{"compound": "bare Mo(110) slab", "system": "C atom (bonded to O and W, and to 3 Mo of the surface; C-O 1.36 Å, C-W 2.46 Å, C-surface Mo 2.03 to 2.30 Å; one of 2 alike) of intact adsorbed W(CO)6, 0.89 nm⁻² coverage", "method": "r2SCAN+rVV10", "remark": "partly dissociated, with a bond stretched by over 18%", "height h above the top non-H atom of the adsorbate-free slab [Å]": 1.4}